Calculated properties

At the RPBE on rescaled r2SCAN geometries level, a free-standing 1.21 nm thick (100) film of NbAs (space group I41md) (7 atomic layers, 300 K, current along [001]) (remark: not checked against measurements; functionals differ widely on its moments; very sensitive to the Fermi level) shows a width-normalised ballistic conductance for a chemical potential shift of -0.2 eV of 2.44 G₀/nm, a width-normalised ballistic conductance for a chemical potential shift of -0.1 eV of 2.67 G₀/nm, a width-normalised ballistic conductance for a chemical potential shift of +0.1 eV of 1.68 G₀/nm and a width-normalised ballistic conductance for a chemical potential shift of +0.2 eV of 2.13 G₀/nm.
At the r2SCAN level, an unsupported (111) film with a thickness of 1.12 nm, made of ruthenium monoaluminide (space group Pm-3m) (thickness 13 atomic layers, two Al-terminated surfaces, plus an ordered top-side N adlayer, areal density 6.5 at./nm², T = 300 K, I ∥ [1-21]) (remark: not checked against measurements; the adsorbed layer is unstable against desorbing as molecules) shows a Sharvin conductance per unit width of 8.93 G₀/nm, a ballistic conductance per unit cross-sectional area of 0.618 ×10¹⁵ S/m², a ballistic conductance per area normalized to the bulk value of 0.452, a conductivity ratio σ/σ_bulk assuming equal, constant relaxation times of 0.208 and a ballistic conductance relative to the clean film along the same crystal direction of 0.848.
At the RPBE on rescaled r2SCAN geometries level, an unsupported (111) film with a thickness of 1.15 nm, made of aluminium (space group Fm-3m) (5 atomic planes, ordered array of 7.3 F adatoms per nm² on the upper surface, at 300 K, current flow in the [10-1] direction) (remark: not checked against measurements) shows a Sharvin conductance per unit width of 16.0 G₀/nm, a ballistic conductance per unit cross-sectional area of 1.06 ×10¹⁵ S/m², a ballistic conductance per area normalized to the bulk value of 0.732, a conductivity ratio σ/σ_bulk assuming equal, constant relaxation times of 0.508 and a ballistic conductance relative to the clean film along the same crystal direction of 0.788.
According to PBEsol on rescaled r2SCAN geometries, an unsupported (100) film with a thickness of 1.14 nm, made of elemental rhodium (space group Fm-3m) (6 atomic planes, ordered array of 6.9 O adatoms per nm² on the upper surface, at 300 K, current flow in the [001] direction) (remark: not checked against measurements) has a width-normalised ballistic conductance for a chemical potential shift of -0.2 eV of 21.7 G₀/nm, a width-normalised ballistic conductance for a chemical potential shift of -0.1 eV of 21.4 G₀/nm, a width-normalised ballistic conductance for a chemical potential shift of +0.1 eV of 21.5 G₀/nm and a width-normalised ballistic conductance for a chemical potential shift of +0.2 eV of 22.3 G₀/nm.
At the RPBE on rescaled r2SCAN geometries level, an unsupported (100) film with a thickness of 0.77 nm, made of nickel monosilicide (space group Pnma) (12 atomic planes, both sides ending in Si 0.87 Å above the adjacent Ni plane as cut, ordered N overlayer adsorbed on the upper side at 5.4 atoms nm⁻², current in the [001] direction at 300 K) (remark: not checked against measurements; partly reconstructed from the ideal cut) shows a Sharvin conductance per unit width of 2.48 G₀/nm, a ballistic conductance per unit cross-sectional area of 0.246 ×10¹⁵ S/m², a ballistic conductance per area normalized to the bulk value of 0.503, a conductivity ratio σ/σ_bulk assuming equal, constant relaxation times of 0.236 and a ballistic conductance relative to the clean film along the same crystal direction of 0.641.
According to RPBE on rescaled r2SCAN geometries, a free-standing 3.13 nm thick (100) film of RhAl (space group Pm-3m) (21 atomic layers, both faces Al-terminated, 300 K, current along [011]) (remark: not checked against measurements) has a width-normalised ballistic conductance for a chemical potential shift of -0.2 eV of 16.2 G₀/nm, a width-normalised ballistic conductance for a chemical potential shift of -0.1 eV of 17.8 G₀/nm, a width-normalised ballistic conductance for a chemical potential shift of +0.1 eV of 22.3 G₀/nm and a width-normalised ballistic conductance for a chemical potential shift of +0.2 eV of 26.2 G₀/nm.
According to r2SCAN, an unsupported (110) film with a thickness of 1.13 nm, made of copper dialuminide (space group I4/mcm) ([001] transport at 300 K, 11 atomic layers, two Al-terminated surfaces with an as-cut outer Al–Cu interlayer distance of 0.77 Å) (remark: not checked against measurements) has a Sharvin conductance per unit width of 13.0 G₀/nm, a ballistic conductance per unit cross-sectional area of 0.890 ×10¹⁵ S/m², a ballistic conductance per area normalized to the bulk value of 0.798 and a conductivity ratio σ/σ_bulk assuming equal, constant relaxation times of 0.688.
According to RPBE on rescaled r2SCAN geometries, an unsupported (001) film with a thickness of 3.05 nm, made of titanium monoaluminide (space group P4/mmm) (indices of the four-atom cell, 15 atomic layers, both faces Al-terminated, 300 K, current along [1-10]) (remark: not checked against measurements) has a Sharvin conductance per unit width of 28.2 G₀/nm, a ballistic conductance per unit cross-sectional area of 0.708 ×10¹⁵ S/m², a ballistic conductance per area normalized to the bulk value of 0.841 and a conductivity ratio σ/σ_bulk assuming equal, constant relaxation times of 0.744.